{"compound": "4H-SiC", "system": "pair made of a F-for-C substitution and a vanadium-for-Si substitution", "method": "r2SCAN", "remark": "F_C–V_Si(+4) may not be converged", "lowest total energy found for defects 3.15 Å apart minus that of the nearest pair in the +4 charge state [eV]": 0.83, "lowest total energy found for defects 3.61 Å apart minus that of the nearest pair in the +4 charge state [eV]": 0.75, "lowest total energy found for defects 4.4 Å apart minus that of the nearest pair in the +4 charge state [eV]": 0.61}
{"compound": "HfO2", "space_group": "#29", "system": "F_{O}–Sr_{Hf} pair", "method": "r2SCAN", "lowest total energy found for defects 4.8 Å apart minus that of the nearest pair in the -1 charge state [eV]": 0.44, "lowest total energy found for defects 4.94 Å apart minus that of the nearest pair in the -1 charge state [eV]": 0.51}
{"compound": "wurtzite ZnO", "space_group": "#186", "system": "Al_{Zn}–F_{O} pair", "method": "r2SCAN", "lowest total energy found for defects 3.23 Å apart minus that of the nearest pair in the +2 charge state [eV]": -0.39, "lowest total energy found for defects 3.79 Å apart minus that of the nearest pair in the +2 charge state [eV]": -0.43, "lowest total energy found for defects 4.57 Å apart minus that of the nearest pair in the +2 charge state [eV]": -0.46}
{"compound": "2H-AlN", "system": "Si_{Al}–Si_{Al} pair", "method": "r2SCAN", "lowest total energy found for defects 4.37 Å apart minus that of the nearest pair in the +2 charge state [eV]": -0.26}